{"formula": "zinc-blende GaP", "sg": "F-43m", "case": "Cu on Ga's site, charge 0, spin 1, about C3v symmetry, nucleus: P with 1 Cu at 2.31 Å and 3 Ga at 2.34 to 2.37 Å, 2.31 Å from the atom with the most spin, mean of 3 alike", "xc": "PBEsol on HSE06 geometries", "remark": "sensitive to the k-mesh; the isotropic part lacks core polarization; in a test radical the isotropic part was over 25% off the all-electron value", "³¹P Fermi contact hyperfine constant [MHz]": 63.7, "axial hyperfine parameter b of phosphorus-31 (with A∥ = a + 2b) [MHz]": 27.2}
{"formula": "InP", "case": "(P_{In}–Mg_{In}) defect complex, charge 0, spin 1/2, about C1 symmetry, nucleus: P with 3 In at 2.56 to 2.57 Å and 1 P at 2.64 Å, with the most spin", "xc": "DD-PBE0 on HSE06 geometries", "remark": "the isotropic part lacks core polarization", "³¹P Fermi contact hyperfine constant [MHz]": 690, "axial hyperfine parameter b of phosphorus-31 (with A∥ = a + 2b) [MHz]": 101}